Computed values

WBS<sub>3</sub> (R3m, no. 160) by HSE06+D3 => theoretical minimum direct energy gap 2.68 eV, theoretical energy gap including spin-orbit interaction 1.53 eV, density 6.30 g/cm3, formation energy with respect to competing phases 15 meV/atom